Simulation summary

With r2SCAN on HSE06 geometries, we obtain for a substitutional cadmium impurity at the silicon site in quartz (silica) (#154) (charge +2, spin 2, about C2 symmetry, nucleus: Cd with 4 O at 2.12 to 2.13 Å, part of the defect, 2.12 Å from the atom with the most spin) (remark: a lower, rearranged state exists; the ground state is unsure; the isotropic part lacks core polarization) an isotropic part of the hyperfine interaction with cadmium-111 of 116 MHz and a ¹¹¹Cd dipolar hyperfine constant A_dip (A∥ = A_iso + 2A_dip) of 3.69 MHz.